Calculated properties

SevenNet-l3i5 (machine-learned potential) run on Sn₃PdP₄ in I4̄2m finished: bulk modulus B_0 = 59 GPa